Computed values

a CuInP2S6-type monolayer of CuInP2Se6, at -1% biaxial strain, relaxed from a polar start, dipole pointing up by r²SCAN+rVV10 (remark: not checked against measurements) => shortest In–Se bond length for 6-coordinate In 2.70 angstrom, maximum In–Se bond length for In with coordination number 6 2.84 angstrom, Cu-Se distance for Cu with 3 neighbors 2.33 angstrom